Compound & Case & Method & Remark & Defect level (+4/+3) above E$_V$ of a-In$_2$O$_3$ [eV] \\
\hline
O vacancy with 2 N in place of 2 O beside it near the interface of amorphous HfO$_2$ on amorphous In$_2$O$_3$ & 1.3 Å from interface 1 on the amorphous In$_2$O$_3$ side & r2SCAN & one site in one model; a metastable level in HSE06; the glass itself may hold the carrier; a nearby site is lower; a lower state of another sort isn't counted; the same calculation in HSE06 missed its lab check & 0.87 \\